cubic Ta₃Ir (Pm-3n, no. 223), Hf_Ta, 1 in 24 by r2SCAN meta-GGA (remark: doubtful) → substitution energy 0.04 eV